DFT (r2SCAN) run on NaLiCoN in Amm2 finished: maximum atomic magnetic moment μ_max = 1.39 Bohr magnetons, magnetisation μ_0M = 0.00 T, energy change from FM to the most stable non-FM ordering = -345 meV per magnetic atom
DFT (PBE) run on GdAu4In in F-43m finished: maximum atomic magnetic moment μ_max = 6.91 Bohr magnetons, magnetisation μ_0M = 0.65 T, spin polarization ratio at the Fermi energy (absolute value) = 35 %, energy change from FM to the most stable non-FM ordering = 2 meV per magnetic atom
r2SCAN+rVV10 run on NaMn2AsTe in P4mm finished: maximum atomic magnetic moment μ_max = 3.98 Bohr magnetons, magnetisation μ_0M = 0.00 T, energy change from FM to the most stable non-FM ordering = -438.9 meV per magnetic atom
hybrid DFT (HSE06) run on spinel CoFe2O4 in Fd-3m finished: maximum atomic magnetic moment μ_max = 4.04 Bohr magnetons, magnetisation μ_0M = 1.09 T [experimental value: saturation magnetisation 0.534 T (spinel, 298 K)]